Computed values

Al<sub>2</sub>Rh<sub>3</sub>Mo in No. 123 / r2SCAN / elastic modulus c<sub>11</sub>: 442 GPa / elastic modulus c<sub>12</sub>: 119 GPa / elastic modulus c<sub>13</sub>: 168 GPa / elastic modulus c<sub>33</sub>: 371 GPa / elastic modulus c<sub>44</sub>: 159 GPa / elastic modulus c<sub>66</sub>: 118 GPa
InZn<sub>3</sub>La<sub>4</sub> in No. 166 / r2SCAN / formation energy per atom: -0.4 eV/atom
Zn<sub>2</sub>FrHP<sub>2</sub>O<sub>8</sub> in No. 64 / r2SCAN / V/N: 15 Å3/atom
HfCrLiS<sub>4</sub> in No. 74 / r2SCAN / theoretical band-gap energy: 1.6 eV
Cs6Ag2Br3Cl in C2/m / HSE06 / theoretical band-gap energy: 2.4 eV
VRb<sub>2</sub>IBr<sub>5</sub> in No. 44 / r²SCAN+U+rVV10 / average Bader volume of Rb: 28.3 Å3 / average Bader volume of V: 9.5 Å3 / average Bader volume of I: 43.1 Å3 / average Bader volume of Br: 36.4 Å3
TlNi2S3 in P-3m1 / r2SCAN / per-atom electron population of the occupied Tl(6s) states: 1.9 / mean energy of the filled thallium 6s states measured from the valence band edge: -5.16 eV / per-atom electron population of the occupied Tl(6p) states: 1.1 / per-atom electron population of the occupied Ni(3d) states: 8.6 / mean energy of the filled nickel 3d states measured from the valence band edge: -2.12 eV / per-atom electron population of the occupied S(3p) states: 4.5
MoRu3 in Pmmn / r2SCAN / electronic density of states at the Fermi level N(E<sub>F</sub>): 0.87 per eV per atom